DFT results

| Crystal | Symmetry | Method | Result |
|---|---|---|---|
| hexagonal Ca9TeSe2C9 | #189 | HSE06 | median energy of optical excitations 6.159 eV |
| Mg3Y2Cu2 | Cmmm | rev-vdW-DF2 | average volume per atom 22 Å³/atom |
| orthorhombic La2MnIr3Si4 | #21 | PBEsol | lattice constant a 5.867 Å; b-axis length 5.871 Å; lattice parameter c 9.992 Å |
| Ba3TaTi2O9 | P-3m1 | SevenNet-0 (machine-learned potential) | average volume per atom 14 Å³/atom |